Simulation summary

Within DFT-r2SCAN, the 193Ir Mössbauer spectrum of Co3Ir2 [C2/m] is found to have a ΔEQ(Ir) of -0.66 mm/s, an iridium electric field gradient (Vzz) of -3.97 ×10²¹ V/m² and an electric field gradient asymmetry η at the iridium nucleus of 0.66.
Within r2SCAN+SOC, As2Se3 [P-1] is found to have a σ/τ (undoped, best-conducting axis, 600 K) of 1.3e-05 ×10¹⁸ per Ω m s, an undoped electrical conductivity over relaxation time along the second principal axis at 600 K of 6.5e-06 ×10¹⁸ per Ω m s and an intrinsic conductivity per relaxation time σ/τ at 600 K along the least conductive axis of 3.6e-06 ×10¹⁸ per Ω m s.
Within r2SCAN+SOC, FeCo5 [P-62m] is found to have a magnetocrystalline anisotropy constant of -2.13 MJ/m³ and an anisotropy energy E_ani of -0.14 meV per magnetic atom.
TlHgAsS3 [Cmce] was studied in r2SCAN+rVV10, where its mercury electric field gradient (Vzz) equals -25.1 ×10²¹ V/m², its electric field gradient asymmetry η at the mercury nucleus equals 0.15, its magnitude of the Hg quadrupole coupling constant equals 235 MHz and its position of the highest-frequency peak in the mercury NQR spectrum equals 118 MHz.
An O substitutional on N in SrMg3SiN4 [I4_1/a] (at (0.09, 0.09, 0.95), Wyckoff 16f, defect E_form minimized over allowed chemical potentials) was studied in r2SCAN with HSE06 band edges, where its formation energy ΔEf with the Fermi level at the center of the bandgap equals 0.37 eV.
Within r2SCAN+U, Cu2Cl3 [Cc] is found to have an E above hull of 50 meV/atom.
Within r2SCAN+SOC, Zr3Co2Au3 [P-62m] is found to have an orbital moment μL of Co for spins parallel to the c axis of 0.028 μ_B.
Within r2SCAN with hybrid band edges, 4H-SiC with a Ti0.9Y0.1O1.95 overlayer (remark: a learned potential made the glass; this method failed a lab check: barrier for electrons) is found to have a ΔEc (Ti0.9Y0.1O1.95 relative to 4H-SiC) of -0.343 eV.